Calculated properties

Cu1 Mg1 P1 in #62, temp. 300 K
functional: r²SCAN
100 × F_cubic/F_harmonic at classical thermal displacements: 21
percentage contribution of four-phonon processes to the scattering of heat-carrying phonons: 10
coherences' conductivity κ_C as a percentage of total lattice thermal conductivity: 11

La2 O5 Sn1 in #62, conduction electrons
functional: r2SCAN + SOC
Seebeck coefficient at 900 K and a carrier concentration of 1e+18 cm⁻³: -545 μV/K
Seebeck coefficient at 900 K and a carrier concentration of 1e+19 cm⁻³: -348 μV/K
Seebeck coefficient at 900 K and a carrier concentration of 1e+20 cm⁻³: -165 μV/K

molybdenum(VI) oxide in #63
functional: r2SCAN + SOC
remark: The undoped crystal's own electrons and holes change the coefficient by 10 μV/K or more up to 10¹⁸ per cm³ at 300 K, up to 10²⁰ at 600 K and up to 10²⁰ at 900 K, and the second set's often at heavier doping and lower temperature too. Those values, of which some even have their sign reversed, hang on the gap, and on giving electrons and holes the same relaxation time. r2SCAN usually makes a gap too narrow. HSE06 gives these bands a gap of 1.10 eV
undoped conductivity σ along lattice vector c divided by scattering time τ at 300 K: 0.019 ×10¹⁸ per Ω m s
undoped conductivity σ along lattice vector c divided by scattering time τ at 600 K: 1.0 ×10¹⁸ per Ω m s
undoped conductivity σ along lattice vector c divided by scattering time τ at 900 K: 4.6 ×10¹⁸ per Ω m s

Mn3 Ni2 O8 in #12
functional: r2SCAN+U
root-mean-square displacement of Ni along one axis at 298 K: 0.066 Å
root-mean-square displacement of Mn along one axis at 298 K: 0.056 Å
root-mean-square displacement of O along one axis at 298 K: 0.068 Å